First-principles data

| Formula | Symmetry | Case | Theory | Remark | Isotropic hyperfine parameter a(⁶⁹Ga) [MHz] | Anisotropic part (A∥ − a_iso)/2 of the ⁶⁹Ga hyperfine interaction [MHz] |
|---|---|---|---|---|---|---|
| GaN | - | In–Li complex (In(Ga)–Li(Ga)), charge -1, spin 1/2, about Cs symmetry, nucleus: Ga with 4 N at 1.88 to 1.97 Å, 3.85 Å from the atom with the most spin, mean of 2 alike | r²SCAN on HSE06 geometries | the isotropic part lacks core polarization; in a test radical the isotropic part was over 25% off the all-electron value | -14.9 | 0.38 |
| β-Ga2O3 | #12 | Be–vacancy complex (Be(Ga)–v(O)), charge 0, spin 1/2, on the Ga site with 4 O at a mean 1.84 Å and the O site with 3 Ga at a mean 1.91 Å, about Cs symmetry, nucleus: Ga with 5 O at 1.93 to 2.07 Å, with the most spin, mean of 2 alike | DD-PBE0 on HSE06 geometries | this charge is never the stable one; the isotropic part lacks core polarization | 1206 | 33.5 |